First-principles data

| Formula | Symmetry | Theory | Direction-averaged hole mass [m_0] |
|---|---|---|---|
| BaZn2O3 (barium zinc oxide) | Cmc2_1 | r2SCAN+rVV10, averaged at 300 K | 2.65 |
| Na2Cd(SO4)2 | C2/c | r2SCAN+rVV10, averaged at 300 K | 3.22 |